Simulation summary

LiNbO3-type TiMgO3 / LDA+U / directionally averaged hole effective mass (harmonic mean) 1.690 m0
TiHf3Ba4O12 (Amm2), neutral hafnium-on-barium antisite (Hf_Ba) (site 1 of 2), periodic cell with 40 atoms / HISS / calculated widest DOS gap near the Fermi level EF 2.299 eV / calculated electronic gap between occupied and empty levels 0.000 eV / net magnetic moment of the simulation cell (spin only) 2 μB / largest on-site spin moment 0.675 μB
YHOS (P21/m), (010) surface, 9.7 Å film / GGA-PBEsol / calculated VBM–CBM gap 2.82 eV
Li3Cs2Br5(010) (C2/m), t_film = 8.7 Å / PBEsol+D3(BJ) / calculated VBM–CBM gap 4.23 eV
CsCl-type FeSi, zinc substituting for silicon (Zn_Si), site fraction 1/16 / r2SCAN+rVV10 / substitution energy 0.60 eV
AlPSiS (P3m1), two-dimensional structure, 1 monolayer / HLE16 / conduction-band effective mass 0.40 m0
InCu4Pd (F-43m), neutral palladium-on-indium antisite (Pd_In), periodic cell with 24 atoms / AM05 / density of states within about 0.4 eV of the Fermi energy 0.386 states/eV per atom
Rh2YB2C(100) (I4/mmm), t_film = 9.4 Å / HSE / work function φ 4.21 eV
Si11C (P-4m2), neutral C vacancy, 48-atom cell / GGA-PBEsol / density of states within about 0.4 eV of the Fermi energy 0.099 states/eV per atom
UAuCu4 (F-43m), Zn substituting for Cu, 25% Zn / r²SCAN (remark: not the ground state) / density of states within about 0.4 eV of the Fermi energy 0.541 states/eV per atom / electron spin polarization in an energy window around EF 69.04 % / net magnetic moment of the simulation cell (spin only) 2.097 μB / largest on-site spin moment 2.039 μB
ReMoS3Te (Pm), two-dimensional structure, 1 monolayer / r²SCAN / density of states within about 0.2 eV of the Fermi energy 0.623 states/eV per atom
AlIr2NbCa (F222) / r2SCAN+SOC / volume per atom 19.2 Å³ per atom
damiaoite (In2Pt), chromium substituting for platinum (Cr_Pt), site fraction 1/8 / LDA (VWN) / density of states within about 0.4 eV of the Fermi energy 0.439 states/eV per atom / electron spin polarization in an energy window around EF -0.85 % / net magnetic moment of the simulation cell (spin only) 3.428 μB / largest on-site spin moment 3.235 μB
Au2InSb (P-6m2), neutral antimony-on-indium antisite (Sb_In), 32-atom supercell, referenced to the pure elements / WC (remark: doubtful: it includes the strain energy of another functional's geometry) / energy of formation 0.69 eV
Ti6V6MnCu2 (Fmmm) / PET-OMat-S (machine-learned potential) / volume per atom 14.4 Å³ per atom
TaFeNi2O6 (R3), sulfur substituting for oxygen (S_O) (site 1 of 2), site fraction 1/24 / r²SCAN / a-axis lattice constant 5.111 Å / lattice constant c 14.16 Å / ⟨dNN⟩ (dopant site, 4-fold coordination) 2.251 Å / relative change in mean atomic volume 2.970 %